Simulation summary

ZrSi2 (Cmcm), dissolved Hf, rich limits set by the pure elements or spontaneous vacancies, ignoring other compounds; PBEsol on r2SCAN geometries (remark: the same calculation in r2SCAN missed its lab check); activation energy for Zr-vacancy-mediated diffusion at equilibrium under Zr-rich conditions, referenced to the most stable site 9.10 eV; equilibrium activation energy for diffusion by the Zr vacancy mechanism, relative to its most stable site (Si-rich limit) 6.79 eV